Computed values

We ran HSE06+BSE on cubic CdO₂ and found that its binding energy of the first direct exciton is 0.732 eV and its lowest bright exciton energy is 2.599 eV.

We ran GGA-PBEsol on SnTiS₄ [P222₁, No. 17] and found that its average electron effective mass is 0.65 m₀.

When TaSi₂C₃ [P3m1, No. 156] (in the TiSi₂C₃ lattice) is calculated with TM, the average DOS within approximately ±0.2 eV of the Fermi level is 0.374 states/eV per atom.

When AgPbCl3 [Pm] is calculated with HSE, the calculated smallest direct gap is 4.278 eV.